Calculated properties

α-cristobalite SiO2(101) with 4.9 single silanols per nm², band of the Si-O stretch of OH bonded to Si (mixed with the motion of the slab's own bonds; bend of OH bonded to Hf and Si; 5 modes per cell) at the reacting site after the step O-H* + Hf(OMe)4 → O-Hf(OMe)3* + MeOH, 1.6 nm² cell by r2SCAN+rVV10 (remark: such values missed their lab check in r2SCAN+rVV10; the product may have lower forms) -> ω_harm (intensity-weighted mean) 975 cm⁻¹, ω_harm (D in place of H) 932 cm⁻¹